Crystal & Symmetry & Functional & Result \\
\hline
La$_{2}$Ag$_{2}$SnSi & P3m1, No. 156 & r²SCAN & free-carrier plasma frequency 1.23 eV; square root of the mean-square Fermi velocity 3.55 ×10⁵ m/s; ρ·λ 135 ×10⁻¹⁶ Ω m²; minimum plasma frequency 0.73 eV; largest intraband plasma frequency 1.42 eV; product of bulk resistivity and mean free path (ρ$_{0λ}$) along the optimal axis 107 ×10⁻¹⁶ Ω m² \\
PdGa$_{2}$I$_{8}$ & C2/m, No. 12 & r2SCAN+rVV10 shifted to the HSE06 gap & index of refraction at 589 nm for light polarized 28° from the c-axis 2.29; refractive index along the b axis at 589 nm 2.82; real part of the refractive index at 589 nm with the electric field 33° off the a axis 3.16 \\
ZrTi2N & Cmmm & r²SCAN & elastic stiffness C44 55.8 GPa; elastic stiffness C55 107 GPa; elastic stiffness C66 104 GPa \\
YSbTe & P4/nmm, No. 129 & r2SCAN+rVV10 & Y 4d partial density of states at the Fermi level per eV per Y atom 0.085; Sb 5s partial density of states at the Fermi level per eV per Sb atom 0.017; Sb 5p partial density of states at the Fermi level per eV per Sb atom 0.17; Te 5s partial density of states at the Fermi level per eV per Te atom 0.004; Te 5p partial density of states at the Fermi level per eV per Te atom 0.22 \\